compound & symmetry & case & method & remark & result \\
\hline
rutile TiO2 & P42/mnm & Mo on Ti's site, charge -1, spin 3/2, about D2h symmetry, nucleus: Ti with 6 O at 1.92 to 2.00 Å, 3.56 Å from the atom with the most spin, mean of 4 alike & DD-PBE0 on HSE06 geometries & not checked against measurements & quadrupole coupling eQVzz/h of ⁴⁷Ti -11.2 MHz \\
antiferrodistortive SrTiO3 & - & sodium substitutional on strontium paired with a scandium substitutional on titanium, charge -1, spin 1/2, about C1 symmetry, nucleus: Ti with 6 O at 1.86 to 2.07 Å, 2.05 Å from the atom with the most spin & r2SCAN on HSE06 geometries & this charge is never the stable one; some of the distortion may be the host's own & quadrupole coupling eQVzz/h of ⁴⁷Ti -27.9 MHz; net spin on the atom (in its Voronoi cell) -0.027 electrons \\
4H-SiC & P63mc, hexagonal & beryllium substitutional on silicon paired with a titanium substitutional on silicon, 4H polytype, charge 0, spin 1, on the hexagonal site of Si and the quasi-cubic site of Si, about Cs symmetry, nucleus: Ti with 4 C at 1.99 to 2.06 Å, part of the defect, 4.33 Å from the atom with the most spin & DD-PBE0 on HSE06 geometries & not checked against measurements & quadrupole coupling eQVzz/h of ⁴⁷Ti 15.0 MHz \\
monoclinic HfO2 & - & titanium substitutional on hafnium paired with a zirconium substitutional on hafnium, charge -1, spin 1/2, about C1 symmetry, nucleus: Ti with 7 O at 2.03 to 2.32 Å, part of the defect and with the most spin & r2SCAN on HSE06 geometries & not checked against measurements & quadrupole coupling eQVzz/h of ⁴⁷Ti 59.8 MHz \\
AlN & - & calcium substitutional on aluminum paired with a titanium substitutional on aluminum, charge -1, spin 1/2, about Cs symmetry, nucleus: Ti with 4 N at 1.90 to 2.05 Å, part of the defect and with the most spin & DFT-HSE06 & not checked against measurements & quadrupole coupling eQVzz/h of ⁴⁷Ti 27.5 MHz; field-gradient asymmetry η 0.68 \\
β-Ga2O3 & C2/m, monoclinic & titanium substitutional on gallium, charge 0, spin 1/2, on the Ga site with 6 O at a mean 2.00 Å, about Cs symmetry, nucleus: Ti with 6 O at 1.96 to 2.14 Å, part of the defect and with the most spin & DD-PBE0 on HSE06 geometries & not checked against measurements & quadrupole coupling eQVzz/h of ⁴⁷Ti 39.2 MHz \\